Calculated properties

LAK on r2SCAN geometries gives a Zn atom (bonded to 4 O; 2.85 Å from the defect) at an O vacancy (charge 0; the missing O was bonded to 1 In, 1 Ga and 1 Zn; nearest metals In at 1.5 Å, Zn at 1.7 Å, Ga at 2.7 Å, Zn at 2.9 Å and Zn at 3.5 Å) in amorphous InGaZnO4 of low density (4.75 g/cm³) (remark: such values missed their lab check; a learned potential made the glass; includes a lasting rearrangement of the glass) a quadrupole coupling C_Q of ⁶⁷Zn of 23.0 MHz.